Computed values

DFT (r2SCAN) predicts that the MgCoCrS4 (013) surface [Imma, No. 74] has a surface energy of 0.8 J/m².
an independent-particle absorption spectrum (r2SCAN+rVV10, shifted to HSE06's gap) predicts that SrTb2S4 [Pnma] (remark: 4f levels left out) has a calculated height of the onset of absorption above the band gap of 0.74 eV, a birefringence at 589 nm of 0.061 and a refractive index at 589 nm of 2.49.
DFT (r2SCAN) gives Ba3SiTe4Br2 [Cmc2_1, No. 36] a shear modulus of 9 GPa and a Young's modulus of 24 GPa.
hybrid DFT (HSE06) predicts that AgBS2 [I-42d] has a calculated least direct gap of 3.09 eV and a calculated band gap with spin-orbit coupling of 2.95 eV.
DFT (r2SCAN) gives Na2TaWO6 [R-3, No. 148] a phonon-limited resistivity at 300 K of 13 μΩ cm.
DFT (r2SCAN) gives the Zn2TeS (320) surface [Pna2_1, No. 33] a surface energy of 0.3 J/m².
DFT (r2SCAN) predicts that Li2GeS3 [P6_1, No. 169] has a calculated band gap of 2.4 eV.
hybrid DFT (HSE06) predicts that Mg4CuAg3Sb4 [I-4c2, No. 120] has a calculated least direct gap of 0.68 eV.